{"formula": "molybdenum (211) surface, bare before adsorption, with 16.5 × 10¹⁴ Br atoms/cm² adsorbed", "case": "reaction HBr(g) → Br(surface) + 1/2 H2(g), 0.97 nm² supercell", "xc": "rev-vdW-DF2//r2SCAN+rVV10", "remark": "r2SCAN+rVV10 missed its lab check; a rebuilt layer, which a real surface needn't reach; r2SCAN+rVV10's magnetism here may be an artefact", "mean reaction energy between zero coverage and this coverage [eV]": -1.06}
{"formula": "4H-carborundum", "sg": "P6_3mc", "case": "K_C defect, hexagonal C position in the 4H lattice, charge q = +1, 2 unpaired e⁻", "xc": "PBEsol", "remark": "from a small supercell, whose images affect the defect strongly; sensitive to a small gap between the defect's levels; one k-point may split these falsely by several percent", "K self-force constant along the softest principal axis [eV/Å²]": 5.2, "on-site force constant of K along the intermediate principal axis [eV/Å²]": 5.4, "on-site force constant of K along the stiffest direction [eV/Å²]": 5.9}
{"formula": "H_i near the SiO2/Si-strained Si0.5Ge0.5(001) interface", "case": "1.1 Å into the amorphous SiO2 from interface 2, bonded to 1 O at charge +1, bonded to 1 Si at charge -1, Fermi level at the VBM of Si0.5Ge0.5, against H2 molecules", "xc": "r²SCAN", "remark": "one site in one model; its rebonding leaves an atom further out short of a bond; not checked against measurements", "formation energy, charge state 0 [eV]": 1.00}
{"formula": "a Ge vacancy near the interface of SiO2 on relaxed Si0.25Ge0.75(001)", "case": "4.7 Å into the Si0.25Ge0.75 from interface 2, at a site bonded to 3 Ge + 1 Si", "xc": "TASK", "remark": "one site in one model; includes a wider rearrangement of the stack; not converged with the cell's size; a broken-symmetry spin state; the same calculation in HSE06 missed its lab check", "U_eff = E(q+1) + E(q−1) − 2E(q) at q = -1 [eV]": 0.54, "U_eff = E(q+1) + E(q−1) − 2E(q) at q = -2 [eV]": 0.29, "U_eff = E(q+1) + E(q−1) − 2E(q) at q = -3 [eV]": 0.39}
{"formula": "TiCpCl3 adsorbed on Si-terminated C54-TiSi2(111) precovered with 3.7 N(CH3)2 per nm²", "case": "1.36 nm² cell", "xc": "rev-vdW-DF2", "maximum Ti–C bond distance in the adsorbate [Å]": 2.39, "C–C bond length in the adsorbate [Å]": 1.42, "maximum Ti–Cl bond distance in the adsorbate [Å]": 2.27}
{"formula": "Hf on one Ti site 2.2 Å below the TiN(100) surface", "xc": "rev-vdW-DF2", "z(Hf) − z(top atoms of clean surface) [Å]": -2.17, "Δr(Hf) relative to the lattice site [Å]": 0.03, "d_min(Hf–N) [Å]": 2.16, "d_min(Hf–Ti) [Å]": 2.96, "net Bader charge of Hf [e]": 1.90, "maximal displacement magnitude among host atoms [Å]": 0.06}
{"formula": "wurtzite AlN", "sg": "P63mc", "case": "Ga on Al's site next to Li on Al's site, charge -1, spin 1/2, about Cs symmetry, nucleus: Ga with 4 N at 1.92 to 1.97 Å, part of the defect, 1.93 Å from the atom with the most spin", "xc": "DD-PBE0 on HSE06 geometries", "remark": "the isotropic part lacks core polarization", "isotropic hyperfine parameter a(⁶⁹Ga) [MHz]": -89.9, "axial hyperfine coupling constant b of ⁶⁹Ga (with A∥ = a + 2b) [MHz]": -0.55}
{"formula": "aqueous-phase reaction of HF and H3O⁺ with the Si cluster model SiH(SiH3)(OH)-SiH3 that breaks the Si–Si bond", "case": "with 3 extra water molecules treated explicitly, 1 mol L⁻¹ preassembled etchant, via an associative pathway", "xc": "B3LYP-D4/C-PCM", "remark": "this method missed its lab check", "Gibbs free energy rise ΔG (25 °C, between the two barrier-defining points of ωB97M-V) [kJ mol⁻¹]": 126.0}
{"formula": "ordered In0.25Al0.75P", "sg": "P-43m", "case": "Rh_Al defect, ordered alloy", "xc": "HSE06", "dNN(Rh–P) at q = +2 [Å]": 2.27, "distance of the Rh atom from the lattice site, charge +2 [Å]": 0.01, "dNN(Rh–P) at q = +1 [Å]": 2.30, "distance of the Rh atom from the lattice site, charge +1 [Å]": 0.02, "dNN(Rh–P) at q = 0 [Å]": 2.31, "distance of the Rh atom from the lattice site, charge 0 [Å]": 0.10}
{"formula": "V_O–N complex near the a-HfO2/a-InGa3Zn2O8 interface", "case": "1.4 Å from interface 1 on the amorphous InGa3Zn2O8 side", "xc": "r²SCAN", "remark": "one site in one model; includes a wider rearrangement of the stack; a lower state of another sort isn't counted; a lower structure may be missing; an unsure charge correction; not checked against measurements", "nitrogen binding energy (positive when bound, relative to the free atom) for a charge-conserving reaction at q = +2 [eV]": 2.06}
{"formula": "polar Pca2₁ HfO2 with cation-site fractions of 6.25% Mg and 6.25% Mo", "case": "unstressed, disorder represented by a single Hf28Mg2Mo2O64 quasirandom cell", "xc": "r2SCAN+rVV10", "Bader charge of Mg (average) [e]": 1.77, "Bader charge of Hf (average) [e]": 2.73, "Bader charge of Mo (average) [e]": 2.85, "Bader charge of O (average) [e]": -1.34}
{"formula": "cubic yttrium(III) oxide", "case": "Ca_Y defect, charge -1, on the Y site with 6 O at 2.28 Å, atom: O with 3 Y at 2.21 to 2.30 Å and 1 Ca at 2.37 Å, 2.4 Å from the defect", "xc": "PBEsol ΔSCF on r2SCAN geometries", "remark": "such values missed their lab check", "O 1s core-electron binding energy shift (ΔCEBE) relative to the pristine lattice [eV]": -0.53}